| crystal | system | method | remark | result |
|---|---|---|---|---|
| the reaction cyclo[C(CH2CH3)CH2CH2CHCHCH]* → cyclo[C(CH2CH3)CH2CHCHCHCH]* + H* on Mo(110) | - | harmonic transition-state theory on RPBE//rev-vdW-DF2 | - | log₁₀ of the forward rate constant k_f (s⁻¹) at 200 °C 11.9; log₁₀ of the forward rate constant k_f (s⁻¹) at 300 °C 12.1; log₁₀ of the forward rate constant k_f (s⁻¹) at 400 °C 12.3; log10(k_rev/s⁻¹) at 300 °C, per site at unit coverages 6.3; log10 of the fraction of gas-phase collisions with the surface that lead to reaction at 300 °C -0.6 |
| loss of a C atom from CCHCCHCHCC* to the Ru(0001) surface, leaving CCHCHCCHC* + C* | - | harmonic transition-state theory on rev-vdW-DF2 | this method missed its lab check on barriers | log₁₀ of the forward rate constant k_f (s⁻¹) at 200 °C 1.5; log₁₀ of the forward rate constant k_f (s⁻¹) at 300 °C 3.5; log₁₀ of the forward rate constant k_f (s⁻¹) at 400 °C 4.9; log10(k_rev/s⁻¹) at 300 °C, per site at unit coverages -2.8 |
| reaction RhCp(CO)2* → Rh(CO)2* + (Cp)* on Rh(111) precovered with 10.2 O per nm² | 1.57 nm² cell | harmonic transition-state theory on r2SCAN+rVV10//rev-vdW-DF2 | the same calculation in rev-vdW-DF2 missed its lab check on clean surfaces' barriers; the barrier may be far too high, as the path may not begin at the reactant's lowest pose; DFT didn't follow the whole path; the slab's lower magnetic state isn't used; may be too fast, as any rise to the separated fragments isn't counted | log₁₀ of the forward rate constant k_f (s⁻¹) at 200 °C -12.8; log₁₀ of the forward rate constant k_f (s⁻¹) at 300 °C -8.4; log₁₀ of the forward rate constant k_f (s⁻¹) at 400 °C -5.3; log10 of the reactive sticking probability at 300 °C, assuming no blocking by the layer -1.7 |
| surface dissociation step C2H6(ad) → 2 CH3(ad) on iridium(211) | - | harmonic transition-state theory on r2SCAN+rVV10//rev-vdW-DF2 | the same calculation in rev-vdW-DF2 missed its lab check on barriers | log₁₀ of the forward rate constant k_f (s⁻¹) at 200 °C -2.6; log₁₀ of the forward rate constant k_f (s⁻¹) at 300 °C 0.0; log₁₀ of the forward rate constant k_f (s⁻¹) at 400 °C 1.9; log10(k_rev/s⁻¹) at 300 °C, per site at unit coverages -8.9; log10 of the fraction of gas-phase collisions with the surface that lead to reaction at 300 °C -9.7 |